InAlS3 in Cmc21
functional: r²SCAN+rVV10
formation energy: -1.01 eV/atom

AlAgSiO4 in I-4
functional: r²SCAN
isochoric specific heat at 298 K: 0.520 J/(g K)

ScIrF6 in R-3, electrons
functional: HSE06 with spin–orbit coupling
Seebeck coefficient at 600 K (doping 1e+18 per cm³): -791 μV/K
Seebeck coefficient at 600 K (doping 1e+19 per cm³): -592 μV/K
Seebeck coefficient at 600 K (doping 1e+20 per cm³): -394 μV/K
Seebeck coefficient at 600 K (doping 1e+21 per cm³): -196 μV/K

rhombohedral perovskite CsGeCl3
functional: r²SCAN+rVV10
vibrational free energy (50 K): 19 meV/atom
vibrational free energy (100 K): 10 meV/atom
vibrational free energy (200 K): -21 meV/atom
vibrational free energy (298 K): -64 meV/atom
vibrational free energy (600 K): -240 meV/atom
vibrational free energy (1000 K): -533 meV/atom

Pb2NbO8Se2Cl in P21
functional: r²SCAN
refractive indices for light polarised (at θ = 71° from z and φ = 180° from x): 1.945
refractive indices for light polarised (at θ = 19° from z and φ = 0° from x): 2.077
refractive indices for light polarised (along b): 2.146

PdZnO3 in R-3, at T = 300 K
functional: r²SCAN
median free path (heat carriers): 64 nm
median speed (heat carriers): 3.2 km/s
median lifetime (heat carriers): 16 ps

Zn2AuRhBa4 in P-6m2
functional: PBEsol with spin–orbit coupling
electron phonon coupling lambda: 0.17
three lowest branches share of lambda: 25 %
superconducting temperature: 0.00 K
superconducting temperature anisotropic: 0.00 K
Sommerfeld coefficient with phonon enhancement: 8.2 mJ/(K² mol of formula units)
states of both spins at Fermi level: 0.37 per eV per atom

Sn2BeMgAs4 in I-4, at T = 300 K
functional: r²SCAN+rVV10
frequency below which heat is carried (50%): 40 cm-1
frequency below which heat is carried (90%): 90 cm-1